Calculated properties

compound & space group & functional & average volume per atom [A^3/atom] \\
\hline
triclinic Sb6Se5Sn3Te7 & P1, No. 1 & r2SCAN+rVV10 & 30.5 \\